Computed values

| Compound | Symmetry | System | Functional | Remark | Result |
|---|---|---|---|---|---|
| tetragonal hafnium titanium vanadium nitride (HfTi2V2N5) | I4/mmm, #139 | - | r2SCAN meta-GGA | - | electronic DOS in a window of about ±0.4 eV centered on the Fermi energy 0.566 states/eV per atom |
| UWC2 | Pnma | (100) surface, 11.2 Å film | LDA (VWN) | doubtful: it includes the strain energy of another functional's geometry | E_surf 3.89 J/m^2 |
| tetragonal rubidium copper carbide (RbCuC2) | P4_2/mmc, #131 | Va_C^×, supercell size: 32 atoms, reference: pure elements | r2SCAN meta-GGA | - | formation energy 3.88 eV |
| rhombohedral Zn7S4Se3 | R3, #146 | I_Se, substitution level 1/6 | GGA-PBEsol | - | substitution energy E_sub 2.06 eV |
| tetragonal Fe-Pd compound Fe4Pd5 | I4/mmm, #139 | - | optB88-vdW | - | electronic DOS in a window of about ±0.2 eV centered on the Fermi energy 1.016 states/eV per atom; spin polarisation of the electronic states near the Fermi level -65.25 %; maximum local spin moment 2.869 Bohr magnetons |
| zirconium titanium tin selenide (ZrTi2SnSe8) | - | Va_Ti^× in a sheet, supercell size: 24 atoms, reference: pure elements | GGA-PBEsol | doubtful: this method may have relaxed the cell to another structure than the given one | formation energy 5.10 eV |
| triclinic indium copper hafnium selenide (In2Cu2Hf3Se8) | P-1, #2 | - | GGA-PBEsol | - | a 3.739 angstrom; unit cell dimension b 7.353 angstrom; unit-cell parameter c 13.13 angstrom |
| trigonal Y-Au-Zn compound Y3AuZn2 | P-3m1, #164 | (11-20)-oriented surface, slab thickness = 5.0 Å | GGA-PBEsol | - | E_surf 1.16 J/m^2 |
| cubic CmO2 | Fm-3m, #225 | - | TM | doubtful | electronic DOS in a window of about ±0.4 eV centered on the Fermi energy 0.603 states/eV per atom; spin polarisation of the electronic states near the Fermi level 100 % |
| trigonal indium zinc vanadium fluoride (InZnVF6) | P312, #149 | (11-20)-oriented surface, slab thickness = 8.0 Å | GGA-PBEsol | - | magnetization M 0.22 μB per atom |
| trigonal zirconium platinum selenide (Zr2Pt3Se10) | P-3m1, #164 | As_Se (site 4 of 5), substitution level 1/30 | r²SCAN+D3(BJ) | - | a 3.742 angstrom; unit-cell parameter c 27.83 angstrom; average distance from the dopant site to its 3 nearest neighbors 2.654 angstrom; volume change per atom -1.589 % |
| hexagonal Mg-Rh-Ga compound Mg2RhGa | P6_3/mmc, #194 | Al_Ga, substitution level 1/8 | GGA-PBEsol | - | substitution energy E_sub -0.04 eV |